Crystal; Space group; Case; Functional; Remark; Result
monoclinic SrHfP2O8; C2/m; -; DFT-LDA; -; "theoretical widest gap near the Fermi level 4.424 eV; theoretical gap between filled and empty levels 4.424 eV"
orthorhombic perovskite KNbO3; -; neutral O interstitial, 30-atom supercell; AM05; -; "theoretical widest gap near the Fermi level 1.738 eV; theoretical gap between filled and empty levels 1.738 eV"
triclinic Sr2AlGeAs; P-1; Si substituting for Ge, 1-in-6 replacement; B3LYP; -; "theoretical widest gap near the Fermi level 1.025 eV; theoretical gap between filled and empty levels 1.025 eV"
HfTi2VO8; Cm; neutral O vacancy (site 3 of 8), 36-atom cell; r2SCAN meta-GGA; doubtful; theoretical widest gap near the Fermi level 2.205 eV